Calculated properties

Experimentally, Si3N4 (amorphous) has an electron affinity of 2.1 eV. LDA gives a β-Si3N4(0001) slab (space group P6_3/m) (thickness t = 7.3 Å) an electron affinity of 4.2 eV.